Computed values

- amorphous Al₂O₃ film surface with an areal OH density of 7.2/nm², reaction Mo(CO)6 → Mo(CO)5* + CO at a full inhibitor layer of acetic acid (bound by AcOH + OH* → C2H3O2* + H2O; 5.4 per nm²), 1.11 nm² cell, gas at 10 Pa: transition-state theory on r2SCAN+rVV10 (remark: not checked against measurements; a surface atom is drawn up, over an unknown barrier; an unconfirmed saddle; one patch of a glass that a learned potential made; the reference layer relaxed to a lower form; the slab has a lower form; with estimated vibrations) log10 of the first-order pre-exponential factor for reaction of the adsorbed species in s⁻¹ at 250 °C 13.0, log10 of the rate constant from the adsorbed state in s⁻¹ at 250 °C -12.0
- bare W(110), reaction HfCp2Me2 → Hf(C5H5)2Me* + Me* (HfCp2Me2 = bis(cyclopentadienyl)dimethylhafnium) at a full inhibitor layer of acetylacetone (enol) (bound by Hacac → C5H7O2* + ½ H2; 2.7 per nm²), 1.48 nm² cell, gas at 10 Pa: transition-state theory on r2SCAN+rVV10 (remark: not checked against measurements; from a constrained structure, not a true saddle; the inhibitors move aside, over an unknown barrier; with estimated vibrations) log10 of the first-order pre-exponential factor for reaction of the adsorbed species in s⁻¹ at 250 °C 10.0, log10 of the rate constant from the adsorbed state in s⁻¹ at 250 °C -14.0
- bare Ru(0001), reaction AlMe2(OiPr) → AlMe(OiPr)* + Me* (AlMe2(OiPr) = isopropoxodimethylaluminium) at a full inhibitor layer of acetylacetone (enol) (bound by Hacac → C5H7O2* + ½ H2; 2.5 per nm²), 1.57 nm² cell, gas at 10 Pa: transition-state theory on r2SCAN+rVV10 (remark: not checked against measurements; the inhibitors move aside, over an unknown barrier; with estimated vibrations) log10 of the first-order pre-exponential factor for reaction of the adsorbed species in s⁻¹ at 250 °C 13.1, log10 of the rate constant from the adsorbed state in s⁻¹ at 250 °C 1.6
- methylated amorphous SiO₂ with 2.8 Si-CH₃/nm² and 1.4 OH/nm² (model of SiOCH), reaction C-H* + RuO4 → C-(RuO4·H)* at a full inhibitor layer of butyl(dimethylamino)dimethylsilane (bound by SiMe2(nBu)(NMe2) + H* → SiC6H15* + C2H7N; 0.7 per nm²), 1.45 nm² cell, gas at 10 Pa: transition-state theory on r2SCAN+rVV10 (remark: not checked against measurements; one patch of a glass that a learned potential made; the slab may have a lower form; with estimated vibrations) log10 of the first-order pre-exponential factor for reaction of the adsorbed species in s⁻¹ at 250 °C 11.8, log10 of the rate constant from the adsorbed state in s⁻¹ at 250 °C -0.4
- a-Si₃N₄ slab terminated by NH₂ (4.3 nm⁻²) and NH (4.3 nm⁻²), reaction N-H* + CoCp(CO)2 → N-Co(CO)2* + CpH (CoCp(CO)2 = dicarbonyl(cyclopentadienyl)cobalt), 1.16 nm² cell, gas at 10 Pa: transition-state theory on r2SCAN+rVV10 (remark: this method missed its lab check on sticking probabilities; its edge-sharing tetrahedra may be unusually reactive; one patch of a glass that a learned potential made; the slab has a lower form; with estimated vibrations) log10 of the first-order pre-exponential factor for reaction of the adsorbed species in s⁻¹ at 250 °C 10.7, log10 of the rate constant from the adsorbed state in s⁻¹ at 250 °C -5.8
- clean TiN(100) surface, reaction [C2H3O2]* + Ru(dmbd)(CO)3 → [C2H3O2]Ru(dmbd)(CO)2* + CO (Ru(dmbd)(CO)3 = tricarbonyl(2,3-dimethylbutadiene)ruthenium) at a full inhibitor layer of acetic acid (bound by AcOH → C2H3O2* + ½ H2; 5.6 per nm²), 1.78 nm² cell, gas at 10 Pa: transition-state theory on r2SCAN+rVV10 (remark: not checked against measurements; from a constrained structure, not a true saddle; its electronic state is in doubt; with estimated vibrations) log10 of the first-order pre-exponential factor for reaction of the adsorbed species in s⁻¹ at 250 °C 11.1, log10 of the rate constant from the adsorbed state in s⁻¹ at 250 °C -29.0
- hydroxylated (1̄11) surface of monoclinic ZrO₂, with 4.5 bridging OH groups per nm², reaction C3H9Si* + H2 → C3H10Si + H* at a full inhibitor layer of (dimethylamino)trimethylsilane (bound by SiMe3(NMe2) + H* → SiC3H9* + C2H7N; 3.0 per nm²), 1.33 nm² cell, gas at 10 Pa: transition-state theory on r2SCAN+rVV10 (remark: this method missed its lab check on layers' densities and losses; with estimated vibrations) log10 of the first-order pre-exponential factor for reaction of the adsorbed species in s⁻¹ at 250 °C 8.7, log10 of the rate constant from the adsorbed state in s⁻¹ at 250 °C -11.1
- clean (111) facet of Cu, reaction [C6H6N]* + Hf(OiPr)4 → OiPr* + [C6H6N]Hf(OiPr)3 (Hf(OiPr)4 = tetraisopropoxohafnium) at a full inhibitor layer of aniline (bound by aniline → C6H6N* + ½ H2; 5.4 per nm²), less one molecule per cell,, 1.48 nm² cell, gas at 10 Pa: transition-state theory on r2SCAN+rVV10 (remark: not checked against measurements; a surface atom is drawn up, over an unknown barrier; an inhibitor lifts off the surface, over an unknown barrier; from a constrained structure, not a true saddle; with estimated vibrations) log10 of the first-order pre-exponential factor for reaction of the adsorbed species in s⁻¹ at 250 °C 11.9, log10 of the rate constant from the adsorbed state in s⁻¹ at 250 °C -16.8
- amorphous HfO₂ film surface with an areal OH density of 6.7/nm², reaction O-H* + Hf(MeCp)2Me2 → O-Hf(MeCp)2Me* + CH4 (Hf(MeCp)2Me2 = dimethylbis(methylcyclopentadienyl)hafnium) at a full inhibitor layer of aniline (bound by aniline + OH* → C6H6N* + H2O; 4.2 per nm²), less one molecule per cell,, 1.19 nm² cell, gas at 10 Pa: transition-state theory on r2SCAN+rVV10 (remark: not checked against measurements; a surface atom is drawn up, over an unknown barrier; an unconfirmed saddle; one patch of a glass that a learned potential made; with estimated vibrations) log10 of the first-order pre-exponential factor for reaction of the adsorbed species in s⁻¹ at 250 °C 11.3, log10 of the rate constant from the adsorbed state in s⁻¹ at 250 °C -9.2
- bare Mo(110), reaction Ru(tmm)(CO)3 → Ru(tmm)(CO)3* (between the inhibitors; Ru(tmm)(CO)3 = tricarbonyl(trimethylenemethane)ruthenium) at a full inhibitor layer of ethanol (bound by EtOH → C2H5O* + ½ H2; 5.9 per nm²), less one molecule per cell,, 1.54 nm² cell, gas at 10 Pa: transition-state theory on r2SCAN+rVV10 (remark: not checked against measurements; a lower path may exist; from a constrained structure, not a true saddle; the inhibitors move aside, over an unknown barrier; the reference layer relaxed to a lower form; the top may be a constrained point on the way into the layer; with estimated vibrations) log10 of the first-order pre-exponential factor for reaction of the adsorbed species in s⁻¹ at 250 °C 13.5, log10 of the rate constant from the adsorbed state in s⁻¹ at 250 °C 0.0
- amorphous TiO₂ film surface with an areal OH density of 4.1/nm², reaction O-[C3H9Si]* + Ti(NMe2)4 → O-Ti(NMe2)3* + [C3H9Si]NMe2 (Ti(NMe2)4 = tetrakis(dimethylamido)titanium) at a full inhibitor layer of (dimethylamino)trimethylsilane (bound by SiMe3(NMe2) + H* → SiC3H9* + C2H7N; 3.4 per nm²), less one molecule per cell,, 1.46 nm² cell, gas at 10 Pa: transition-state theory on r2SCAN+rVV10 (remark: not checked against measurements; one patch of a glass that a learned potential made; with estimated vibrations) log10 of the first-order pre-exponential factor for reaction of the adsorbed species in s⁻¹ at 250 °C 10.5, log10 of the rate constant from the adsorbed state in s⁻¹ at 250 °C -9.9